Computed values

[DFT-r2SCAN] Nb₅Al₂Sb (No. 140): Bader volume averaged over Nb sites = 18.0 Å^3, Bader volume averaged over Al sites = 14.5 Å^3, Bader volume averaged over Sb sites = 24.0 Å^3
[DFT-r2SCAN] Ba₈RhAu₂In (No. 10): Bader volume averaged over Ba sites = 44.5 Å^3, Bader volume averaged over Rh sites = 47.0 Å^3, Bader volume averaged over Au sites = 55.8 Å^3, Bader volume averaged over In sites = 79.0 Å^3
[r2SCAN+rVV10] LaAs2 (P21/c): Bader volume averaged over La sites = 22.0 Å^3, Bader volume averaged over As sites = 26.6 Å^3
[r2SCAN+U+rVV10] AgMnCl5 (Cc): Bader volume averaged over Ag sites = 17.4 Å^3, Bader volume averaged over Mn sites = 9.8 Å^3, Bader volume averaged over Cl sites = 27.3 Å^3
[DFT-r2SCAN] Sr₂AlSi₃ (No. 44): Bader volume averaged over Sr sites = 19.0 Å^3, Bader volume averaged over Al sites = 16.2 Å^3, Bader volume averaged over Si sites = 28.8 Å^3
[DFT-r2SCAN] Ta₆GaAl (No. 148): Bader volume averaged over Ta sites = 18.1 Å^3, Bader volume averaged over Ga sites = 17.2 Å^3, Bader volume averaged over Al sites = 12.7 Å^3
[DFT-r2SCAN] Na3ScF6 (P21/c): Bader volume averaged over Na sites = 8.2 Å^3, Bader volume averaged over Sc sites = 8.0 Å^3, Bader volume averaged over F sites = 16.0 Å^3
[DFT-r2SCAN] Ca₃Fe₂N₄ (No. 44): Bader volume averaged over Ca sites = 13.5 Å^3, Bader volume averaged over Fe sites = 16.3 Å^3, Bader volume averaged over N sites = 18.3 Å^3
[r2SCAN+rVV10] Cs₂U₂ZrSe₆ (No. 12): Bader volume averaged over Cs sites = 38.3 Å^3, Bader volume averaged over U sites = 22.1 Å^3, Bader volume averaged over Zr sites = 14.3 Å^3, Bader volume averaged over Se sites = 36.9 Å^3
[DFT-r2SCAN] Y₃NiPt₂ (No. 11): Bader volume averaged over Y sites = 15.7 Å^3, Bader volume averaged over Ni sites = 22.6 Å^3, Bader volume averaged over Pt sites = 29.6 Å^3
[DFT-r2SCAN] MgRhIr₂ (No. 74): Bader volume averaged over Mg sites = 4.9 Å^3, Bader volume averaged over Rh sites = 16.5 Å^3, Bader volume averaged over Ir sites = 17.9 Å^3
[DFT-r2SCAN] Sc₂IrGa₃ (No. 194): Bader volume averaged over Sc sites = 11.8 Å^3, Bader volume averaged over Ir sites = 25.2 Å^3, Bader volume averaged over Ga sites = 16.9 Å^3
[r2SCAN+rVV10] FrAmTe₂ (No. 166): Bader volume averaged over Fr sites = 45.5 Å^3, Bader volume averaged over Am sites = 23.6 Å^3, Bader volume averaged over Te sites = 49.1 Å^3
[r2SCAN+rVV10] C14H14N2NiO5S2 (P-1): Bader volume averaged over N sites = 13.1 Å^3, Bader volume averaged over H sites = 5.3 Å^3, Bader volume averaged over Ni sites = 9.5 Å^3, Bader volume averaged over C sites = 9.4 Å^3, Bader volume averaged over O sites = 16.0 Å^3, Bader volume averaged over S sites = 25.4 Å^3
[r2SCAN+rVV10] FrRbVS3 (C2/m): Bader volume averaged over Fr sites = 42.8 Å^3, Bader volume averaged over Rb sites = 28.6 Å^3, Bader volume averaged over V sites = 10.4 Å^3, Bader volume averaged over S sites = 35.9 Å^3
[r2SCAN+rVV10] Mg2SCl2 (P-3m1): Bader volume averaged over Mg sites = 5.5 Å^3, Bader volume averaged over S sites = 28.9 Å^3, Bader volume averaged over Cl sites = 30.7 Å^3
[r2SCAN+U] NaCo3(HAsO4)2(AsO4) (C2/c): Bader volume averaged over Na sites = 8.6 Å^3, Bader volume averaged over Co sites = 9.5 Å^3, Bader volume averaged over H sites = 1.2 Å^3, Bader volume averaged over As sites = 7.5 Å^3, Bader volume averaged over O sites = 14.2 Å^3
[r2SCAN+rVV10] YbMn₂Sb₂ (No. 164): Bader volume averaged over Yb sites = 17.8 Å^3, Bader volume averaged over Mn sites = 16.5 Å^3, Bader volume averaged over Sb sites = 37.4 Å^3
[DFT-r2SCAN] TlZnRhF₆ (No. 74): Bader volume averaged over Tl sites = 33.6 Å^3, Bader volume averaged over Zn sites = 8.4 Å^3, Bader volume averaged over Rh sites = 12.1 Å^3, Bader volume averaged over F sites = 14.0 Å^3
[DFT-r2SCAN] Rh₄Ir₅ (No. 139): Bader volume averaged over Rh sites = 13.1 Å^3, Bader volume averaged over Ir sites = 14.7 Å^3
[r2SCAN+U] Mg14CoFeO16 (P4/mmm): Bader volume averaged over Mg sites = 4.5 Å^3, Bader volume averaged over Co sites = 8.8 Å^3, Bader volume averaged over Fe sites = 9.0 Å^3, Bader volume averaged over O sites = 13.7 Å^3
[DFT-r2SCAN] ThCr2Si2-type TlCo₂S₂ (No. 139): Bader volume averaged over Tl sites = 26.9 Å^3, Bader volume averaged over Co sites = 11.4 Å^3, Bader volume averaged over S sites = 22.2 Å^3
[DFT-r2SCAN] famatinite Cu₃SbS₄ (No. 121): Bader volume averaged over Cu sites = 13.6 Å^3, Bader volume averaged over Sb sites = 20.4 Å^3, Bader volume averaged over S sites = 23.4 Å^3
[DFT-r2SCAN] Y₂Pd₂Al (No. 15): Bader volume averaged over Y sites = 16.5 Å^3, Bader volume averaged over Pd sites = 27.0 Å^3, Bader volume averaged over Al sites = 17.3 Å^3